Ni2H (space group R-3m) by MACE-MPA-0 (machine-learned potential) → cell volume per atom 7.9 Å3/atom
Cd1 Sn1 Te2 (space group No. 166) by DFT-PBEsol → cell volume per atom 28.7 Å3/atom